Computed values

Y4IrS3 in Cmmm, #65 was studied in r2SCAN meta-GGA, where its heat of formation equals -1.9 eV per atom. Within MACE-MPA-0 (machine-learned potential), Cr4Al11 in P-1, #2 (at 12 gigapascals) is found to have a volume per atom of 13 Å3/atom. Within GGA-PBEsol, BeZn3TeS3 in Amm2, #38 (remark: without LO-TO splitting) is found to have a maximum zone-center phonon frequency (no LO-TO splitting) of 533 1/cm. Within SevenNet-l3i5 (machine-learned potential), YTiBr6 in Fm-3m, #225 is found to have a volume per atom of 39 Å3/atom. Within SevenNet-0 (machine-learned potential), cubic perovskite LaCuO3 is found to have a longitudinal wave velocity of the polycrystalline aggregate of 6.210 km/s, a transverse elastic wave velocity in the polycrystal of 3.216 km/s and a Debye temperature derived from elastic moduli of 473.2 K. Cu2As2O7 in C2/m (-0.8% uniaxial strain along [001]) was studied in PET-OMat-S (machine-learned potential), where its strain energy equals 0.132 meV per atom and its uniaxial stress (tension positive) equals -0.380 GPa. Within mBEEF, MnN in I4/mmm, #139 ((100) in-plane biaxial strain of +2%) is found to have a magnetic moment per atom of 0.0 μ_B/atom. V6RuCo in Pm-3, #200 (+1% axial strain along [001] at fixed cross-section) was studied in GGA-PBEsol, where its density of electronic states g(E) within roughly 0.2 eV on either side of the Fermi level equals 0.884 states/eV per atom, its strain energy equals 1.513 meV per atom and its uniaxial stress (tension positive) equals 4.119 GPa.